First-principles data

Within HISS, interstitial Fe near the interface of Si4O5N2 on Si(001) (0.2 Å into the Si from interface 2, bonded to 1 N + 4 Si at charge +2, bonded to 1 N + 5 Si at charge -1) (remark: one site in one model; one charge is only metastable) is found to have an E(+1/0) − EV, with EV of Si of 1.56 eV.
A H interstitial defect complexed with a Be dopant on a B site (H(i)–Be(B)) in cubic BN (charge 0, Cs symmetry, atom: the defect's H, with 1 N and 1 Be as neighbours) was studied in r2SCAN, where its highest single-atom vibrational wavenumber with all other atoms frozen equals 3202 cm⁻¹, its Einstein wavenumber along the intermediate principal axis (all other atoms fixed) equals 1615 cm⁻¹ and its Einstein wavenumber along the softest principal axis (all other atoms fixed) equals 887 cm⁻¹.
Within optB86b-vdW on r²SCAN geometries, V migration by the vacancy mechanism in Zr (space group P63/mmc) (on Zr's site, paired with a vacancy of Zr) (remark: not checked against measurements) is found to have an Em in the (001) plane of 0.66 eV, an upper-bound activation energy for migration in three dimensions of 0.73 eV, an energy of the highest solute–vacancy exchange transition state above the lowest-energy solute–vacancy pair of 0.66 eV and a binding energy of the solute–vacancy pair (positive values mean binding) of 0.03 eV.
Within rev-vdW-DF2, an ordered monolayer of the silanetriol C6H8O3Si (O-H* + R-Si(OH)3 → O-Si(OH)2R* + H2O, R = phenyl) on fully OH-capped 4H-SiC(0001) surface, one OH per topmost Si (remark: not checked against measurements; on the hexagonally stacked one of this polytype's two terraces; the silanes aren't cross-linked; a small difference, which magnifies errors) is found to have an incremental reaction energy per added molecule (3.49 → 4.07 nm⁻², negative if exothermic) of 1.2 eV and an incremental reaction energy per added molecule (4.07 → 4.88 nm⁻², negative if exothermic) of 3.4 eV.
Within r²SCAN on HSE06 geometries, Nb on Hf's site next to Si on Hf's site in monoclinic HfO2 (space group P21/c) (charge -1, spin 1, about C1 symmetry, nucleus: Hf with 7 O at 2.04 to 2.26 Å, 3.57 Å from the atom with the most spin) is found to have a net unpaired spin inside the atomic Voronoi polyhedron of 0.005 electrons.
Within RPBE//r²SCAN+rVV10, the reaction ZrCl3* + F* + HCl(g) → ZrCl4* + HF(g) at a top Zr atom (originally bonded to 6 F; already out on the surface, 6.4 Å from its lattice site) on ZrO2(-111) (monoclinic, fluorinated surface, 18.0 F/nm²) (rebuilt surface, 1.33 nm² simulation cell) (remark: not checked against measurements; a state may be metastable; the surface has many rebuilt forms, and lower ones may exist; the surface is metastable, as it has a lower form) is found to have a ΔE_uptake of the ligand of 0.83 eV.
Within RPBE + harmonic transition-state theory on rescaled r²SCAN geometries and vibrations, interstitial Cl (Cl(i)) diffusion in HfB2 (space group P6/mmm) (parallel to [001] (fastest direction), Cl2 pressure of 1 bar, dilute-solution approximation, ignoring compound precipitation) (remark: not checked against measurements) is found to have a base-10 logarithm of the permeability in atoms per meter per second at 100 °C of -161.1, a base-10 logarithm of the permeability in atoms per meter per second at 400 °C of -81.4 and a base-10 logarithm of the permeability in atoms per meter per second at 800 °C of -44.4.
Within r²SCAN+rVV10, the band of the O-H stretch of weakly hydrogen-bonded OH bonded to Si (2 modes per cell) at the reacting site after the step O-MoCl4* + SiH4 → O-MoHCl3* + SiH3Cl (earlier: MoCl5 binds at O-H and loses Cl as HCl) on (101) surface of α-cristobalite SiO2 with 4.9 Q³ silanols/nm² (in-plane cell area of 1.6 nm²) (remark: the product may have lower forms) is found to have a mean bond distance of the stretching bonds of 0.965 angstrom and a H-bond contact distance between H and Cl of 2.45 angstrom.
a shorted capacitor of polar (Pca21) HfO2 (001) between Pd(111) electrodes (8 cation planes thick, fcc Pd strained to fit the film, abrupt single-domain model, polarization counted from cubic fluorite) was studied in RPBE on r²SCAN+rVV10 geometries (remark: the same calculation in r2SCAN+rVV10 missed its lab check; the electrode is strained by up to 5.3%; an electrode reconstructed; includes any change in the interface's bonding), where its change in electron barrier height on polarisation reversal (pointing away from the electrode minus towards it) equals -0.70 eV.
An In atom (with a share of the trapped electrons; neighbours O at 2.09, 2.19, 2.21 and 2.57 Å; nearest metal In at 2.74 Å; 1.56 Å from the defect) at an O vacancy with one H 3.9 Å away (charge -1; as H on metal; the missing O was bonded to 2 In and 1 Ga; the metals nearest to the vacant site are In at 1.6 Å, In at 2.0 Å, In at 2.9 Å, In at 3.5 Å and Ga at 3.5 Å) in amorphous InGaZnO4 of low density (5.24 g/cm³) was studied in HSE06 ΔSCF on r²SCAN geometries (remark: not checked against measurements; a learned potential made the glass; metals trap two of the electrons, and in HSE06 such forms are almost never as stable as charge +1; without the cell's charged background, about 0.2 eV higher per unit of positive charge), where its In 3d core-level shift (CLS) from the mean In binding energy in the pristine film equals -0.29 eV.
Within r2SCAN, an O self-interstitial complexed with an O self-interstitial (O(i)–O(i)) in monoclinic Ga2O3 (charge 0, at a 3-fold site of O, C1 but nearly Cs symmetry, atom: the other of the defect's two O, with 1 O and 1 Ga as neighbours) is found to have an O-O-Ga angle of 81 degrees.
Within HSE06 on r²SCAN geometries, a Ga atom (bonded to 5 O; to 6 O without the defect; 3.87 Å from the defect) at an O vacancy holding two H (charge +2; as one H on metal and a hydroxyl; the missing O was bonded to 3 Ga; nearest metals Ga at 1.8 Å, Ga at 1.8 Å, Ga at 2.5 Å, Ga at 3.3 Å and Ga at 3.4 Å) in amorphous Ga-Zn oxide (Ga:Zn = 5:1) (remark: such values missed their lab check; a learned potential made the glass) is found to have a quadrupole interaction constant C_Q of the ⁷¹Ga nucleus of 26.3 MHz.